Computed values

Within r2SCAN with HSE06's shift, amorphous La60Hf40 oxide (remark: a learned potential made the glass) is found to have a calculated band gap energy by the Tauc method of 5.227 eV and a RI at 633 nm of 2.056. Within r2SCAN with HSE06's shift, Se-Si glass (48 at.% Si, balance Se) (remark: a learned potential made the glass; this method failed a lab check: Tauc gap, between like materials) is found to have a calculated band gap energy by the Tauc method of 2.044 eV.